{"compound": "AlF insertion into H3Si-SiH2OH", "method": "ωB97M-V (Psi4, def2-TZVPD)", "ΔrE [kJ mol⁻¹]": -32.08, "singlet–triplet separation of the inserting reagent [kJ mol⁻¹]": 357.45}